crystal  space group  system  functional  remark  result
HfC  Fm-3m  interstitial Nb  r2SCAN  not checked against measurements  E_sol(Nb) vs. bulk Nb 9.65 eV
HfO2  Pca21  N on O's site, on the O site with 3 Hf neighbours at a mean 2.10 Å, net spin 0 μB at charge +1 and 1 μB at charge 0  HISS  a lower electronic state was found; the carrier changes its orbital on the way; one vibration describes it poorly; such barriers missed their lab check, and real ones can be far lower  Marcus barrier for conduction-band electron capture by the +1 charge state 0.10 eV; classical hole-capture energy barrier from the crossing of the configuration-coordinate curves, initial charge 0 0.01 eV; Marcus barrier for hole capture in charge state 0 0.12 eV
CuAl2  I4/mcm  free-standing 0.8 nm thick (100) film, 8 atomic layers, both faces Al-terminated and cut 1.09 Å above the next Al layer, with 3.5 H atoms/nm² adsorbed in an ordered layer on the top face, 300 K, current along [001]  PBEsol on rescaled r2SCAN geometries  not checked against measurements  conductance per unit width in the ballistic limit 7.83 G₀/nm; Sharvin conductance per unit cross section G_Sh/A 0.757 ×10¹⁵ S/m²; (G_bal/A)/(G_bal/A)_bulk 0.662; CRTA conductivity divided by the bulk value at identical τ 0.513; ballistic conductance normalised by that of the bare film for the same transport direction 0.888
amorphous gallium-zinc oxide (1:2 Ga:Zn)  -  O atom (bonded to 2 Ga and 1 Zn; to 2 Ga and 2 Zn without the defect; 2.97 Å from the defect) at an O vacancy (charge 0; the missing O was bonded to 3 Ga and 1 Zn; nearest metals Ga at 1.6 Å, Ga at 1.7 Å, Ga at 2.1 Å, Zn at 2.4 Å and Ga at 3.1 Å)  r2SCAN  such values missed their lab check; a learned potential made the glass  ¹⁷O NMR quadrupolar coupling parameter C_Q 5.00 MHz; asymmetry η_Q of the quadrupole coupling tensor 0.23
GaN  -  calcium–magnesium complex (Ca(Ga)–Mg(Ga)), energetically preferred configuration in each charge state  DD-r2SCAN  not checked against measurements  lowest eigenvalue of the elastic dipole tensor in charge state 0 (positive for lattice expansion) 13.9 eV; intermediate eigenvalue of the elastic dipole tensor in charge state 0 (positive for lattice expansion) 20.8 eV; highest principal component of the elastic dipole tensor, P_max (charge state 0, positive for expansion of the host) 21.3 eV
PbZrO3  Pbam  Be on Zr's site  r2SCAN with HSE06 band edges  a further charge may be stable  most positive stable charge 0.00 e; minimum stable charge state -2 e
reaction Mo(CH2CHCH2)Cp(CO)2* + O* → Mo(CH2CHCH2)(CO)2* + cyclo[CH(O)CHCHCHCH]* on Mo(321) precovered with 10.8 O per nm²  -  simulation cell of 1.67 nm² in the surface plane  RPBE//rev-vdW-DF2  the barrier may be far too high, as the path may not begin at the reactant's lowest pose; the clean surface was searched harder than the layer; only an estimate, as no saddle converged; it binds differently on the clean surface; the clean surface's cell may differ in width; the clean surface's value is doubtful  ΔE_a,app (covered − clean), with gas-phase reference states 5.54 eV
the reaction RuH(PF3)* → Ru(PF3)* + H* on Al/Ru-terminated RuAl(110)  -  -  RPBE//rev-vdW-DF2  this method puts whole depositions too far uphill; a ligand is bound by another atom than usual  reaction energy with each species adsorbed separately 0.15 eV
bixbyite Y2O3  -  zirconium–vacancy complex (Zr(Y)–V(O)), charge 0, spin 1/2, on the Y site with 6 O at a mean 2.28 Å, about C1 symmetry, nucleus: O with 4 Y at 2.26 to 2.31 Å, 5.73 Å from the atom with the most spin  HSE06  -  isotropic hyperfine interaction with the oxygen-17 nucleus -7.77 MHz; anisotropic part b of the ¹⁷O hyperfine interaction (A∥ = a_iso + 2b) -1.41 MHz; ¹⁷O quadrupolar coupling constant C_Q -0.77 MHz; asymmetry of the EFG tensor 0.46; Voronoi spin population of the atom 0.028 electrons; integrated s spin density inside the atomic PAW sphere 0.001 electrons
amorphous gallium-zinc oxide (1:1 Ga:Zn)  -  O atom (bonded to 2 Ga and 1 Zn; 2.85 Å from the defect) at interstitial H (charge -1; as a hydroxyl; nearest metals Zn at 2.3 Å, Zn at 2.5 Å, Zn at 2.6 Å, Zn at 2.6 Å and Ga at 2.8 Å)  r2SCAN  not checked against measurements; a learned potential made the glass; metals trap two of the electrons; without the cell's charged background, about 0.2 eV higher per unit of positive charge; with the core hole its sign may differ  initial-state oxygen 1s core-electron binding energy minus its mean value in the film without defects -0.16 eV; O 1s BE shift (initial state only, same atom, defective minus pristine) -0.18 eV
[Ga(C4H13N3)(H2O)3]³⁺(aq)  -  octahedral, singlet, ligand bound by 3 amine N; ligand, in any protonation state: diethylenetriamine  ωB97M-V/SMD//B3LYP-D4 with 12 explicit outer waters  -  summed IAO partial charge of the outer waters 0.63 e
amorphous indium-zinc oxide (1:1 In:Zn)  -  O atom (bonded to 3 In and 1 Zn; 2.81 Å from the defect) at an O vacancy holding one H (charge +1; as H on metal; the missing O was bonded to 1 In and 3 Zn; nearest metals In at 1.8 Å, Zn at 2.1 Å, Zn at 2.3 Å, Zn at 3.1 Å and Zn at 3.3 Å)  r2SCAN  such values missed their lab check; a learned potential made the glass; includes a lasting rearrangement of the glass  ¹⁷O NMR quadrupolar coupling parameter C_Q 2.48 MHz; asymmetry η_Q of the quadrupole coupling tensor 0.14
zircon-type ZrSiO4  -  oxygen divacancy (V(O)–V(O)), charge -3, spin 1/2, about C1 symmetry, nucleus: O with 1 Si at 1.70 Å and 2 Zr at 2.10 to 2.20 Å, 3.8 Å from the atom with the most spin  PBEsol on HSE06 geometries  the sign means little, as η is near 1  ¹⁷O quadrupolar coupling constant C_Q -2.26 MHz
argutite (GeO2)  -  silver at the germanium position, charge -1, spin 1, about D2h symmetry, nucleus: Ag with 6 O at 2.04 to 2.06 Å, part of the defect and with the most spin  HSE06  transition-metal guests' couplings missed their lab check; the orbital term is left out, and may be large  silver-107 anisotropic hyperfine interaction parameter b (with A∥ = a + 2b) 3.11 MHz
tetragonal SrTiO3  I4/mcm  rhodium at the titanium position, total spin moment of 1 μB in the 0 charge state and 0 μB in the -1 charge state  HISS  depends on the cell's size; may include a distortion of the host itself; from an extrapolated curve; such barriers missed their lab check, and real ones can be far lower  classical hole-capture energy barrier from the crossing of the configuration-coordinate curves, initial charge -1 0.12 eV
cleavage of the Si-C bond in SiF3-CH2Cl by aqueous HF2⁻, a cluster model for as-deposited and plasma-treated low-k dielectrics  -  3 extra explicit H2O, [etchant] = 1 M, associative pathway  ωB97M-V/C-PCM//B3LYP-D4  this method missed its lab check; no saddle was found, so a constrained structure stands in for it  ΔG_TS1 relative to the sum of the isolated reactants (Si–F bond making, T = 25 °C) 32.7 kJ/mol
amorphous In-Ga-Zn oxide (In:Ga:Zn = 1:4:1)  -  H atom (neighbours Ga at 1.63 Å (which has 5 O), Ga at 1.65 Å (5 O); nearest O at 2.34 and 2.41 Å) at interstitial H (charge -1; as H on metal; nearest metals Ga at 1.6 Å, Ga at 1.6 Å, Ga at 2.5 Å, Ga at 3.1 Å and Ga at 3.3 Å)  HSE06 on r2SCAN geometries  such values missed their lab check, which had only other elements; a learned potential made the glass; usually not the lowest form at this charge; includes a lasting rearrangement of the glass  C_Q (e²qQ/h) of ²H 0.119 MHz; asymmetry η_Q of the quadrupole coupling tensor 0.11
perovskite SrHfO3 with 1 Na for Sr and 1 F for O in 8 formula units  -  lowest arrangement found, stress-free, space group Pm, pseudocubic axes a ≤ b ≤ c, single domain at 0 K and fixed strain  r2SCAN+rVV10 with PBEsol's Born charges and ε∞  this method missed its lab check; its force constants are noisier than usual  directionally averaged static relative permittivity ε_r 26.3; static k-value in the a direction 26.1; static relative permittivity along the b axis 27.3; static dielectric tensor component ε_cc 25.5
α-Ga2O3 (R-3c) doped with F on 2.08% of the O sites (1.3×10²¹ cm⁻³)  -  neutral dopants on a regular lattice, r2SCAN cell of the dopant-free crystal, SOC off  HSE06 on r2SCAN geometries  not checked against measurements  doped-to-undoped band velocity ratio at the Fermi surface, corrected for supercell band folding 1.02; Bloch character of the unfolded band at the Fermi energy 98 %; F-projected weight of the band at E_F 0.8 %; site-projected band weight at the Fermi surface (replaced atom, before doping) 1.0 %
La on W's site in amorphous W36Si14N50  -  mean over sites  RPBE on r2SCAN geometries  not checked against measurements; a learned potential made the glass  substitution energy relative to bulk La and bulk W -0.87 eV
single Nb atom on free-standing ML 1H-MoTe2 with one empty Te column  -  -  r2SCAN+rVV10  this method missed its lab check  E_bind at the most favourable binding site, free-atom reference, positive when bound 5.81 eV; transition-state energy relative to the isolated atom, for passage through the sheet -4.91 eV; energy change on moving one Nb atom from the bulk to its most stable site 0.95 eV; transition-state energy of through-layer migration, bulk niobium as reference 1.85 eV; energy at the most stable site relative to an adatom on the pristine sheet -3.65 eV; saddle-point energy for permeation through the sheet, relative to an adatom on the pristine sheet -2.75 eV
amorphous indium-gallium oxide (1:5 In:Ga)  -  In atom (bonded to 5 O and 1 H; to 5 O without the defect; 2.26 Å from the defect) at an O vacancy holding one H (charge +1; as H on metal; the missing O was bonded to 1 In and 2 Ga; nearest metals Ga at 1.8 Å, In at 2.3 Å, Ga at 3.0 Å, Ga at 3.6 Å and Ga at 3.7 Å)  r2SCAN  such values missed their lab check, which had only other elements; a learned potential made the glass; includes a lasting rearrangement of the glass  ¹¹⁵In C_Q -299 MHz; asymmetry η_Q of the quadrupole coupling tensor 0.72
amorphous ZrO2 on amorphous Al2O3  -  Al atom (bonded to 4 O at 1.74 to 1.81 Å; 2.8 Å from the defect's centre; 1.7 Å into the amorphous Al2O3 from the interface) at an O vacancy (charge 0; 0.9 Å into the amorphous Al2O3 from the interface) in a stack  PBEsol ΔSCF on HSE06 geometries  atoms' shifts narrowly missed their lab check; one small model of the interface; includes a wider rearrangement of the stack; the frozen core made Al's shifts 12% off in test molecules  Al 2p core-level shift relative to the same atom in the defect-free structure 0.05 eV; initial-state contribution to the Al 2p core-level shift relative to the same atom without the defect 0.06 eV; Al 2p ΔBE, final-state part (with defect minus without, same atom) -0.01 eV
(10-14) surface of MnCl2  -  reaction Mn(CH3COO)2* → Mn vacancy + Mn(CH3COO)2(g) at a top Mn atom (originally bonded to 5 Cl), lateral cell area of 1.58 nm²  HSE06-D3(BJ)//r2SCAN+rVV10  not checked against measurements  etch product desorption energy 3.00 eV